First-principles data

Ca₂NiPdN (space group #123)
functional: r2SCAN
unscreened plasma energy of free electrons: 3.36 eV
least unscreened plasma energy over polarisations: 1.27 eV
lowest plasmon: 4.81 eV
width of clear window above plasmon: 0.00 eV
sunlight absorbed by an opaque piece: 46 %
daylight through a 10 nm film: 29 %

Mg3Fe4Mo6O24 (space group P-1)
functional: r2SCAN+U
electron density of states mass: 7.1 m_e
effective density of conduction states at 300 K: 4.7e+20 per cm³
distance to the next conduction band of its spin: 0.00 eV
hole mass: 32 m_e
hole density of states mass: 12 m_e
effective density of valence states at 300 K: 1e+21 per cm³

Zr₄Ni₃Pt (space group #25)
functional: r2SCAN
states at the Fermi level per eV per atom of its element (Zr 4d): 0.57
states at the Fermi level per eV per atom of its element (Ni 3d): 0.21
states at the Fermi level per eV per atom of its element (Pt 5d): 0.10

La₃NiCu (space group #12)
functional: r2SCAN
states at the Fermi level: 0.95 per eV per atom

Y3Mg2Sn (space group P-3m1)
functional: r2SCAN
bulk modulus: 53 GPa

VMo₂ (space group #139)
functional: r2SCAN
states at the Fermi level per eV per atom of its element (V 3d): 0.55
states at the Fermi level per eV per atom of its element (Mo 4d): 0.31

YCrOSe₂ (space group #12)
functional: r2SCAN
electrons per atom (filled shells, Y 4d): 1.3
band centre from the Fermi level (filled shells, Y 4d): -4.48 eV
electrons per atom (filled shells, Cr 3d): 4.5
band centre from the Fermi level (filled shells, Cr 3d): -2.99 eV
electrons per atom (filled shells, O 2p): 4.9
band centre from the Fermi level (filled shells, O 2p): -4.99 eV

FePdPtZn (space group #119)
functional: r2SCAN
volume: 14.0 Å³/atom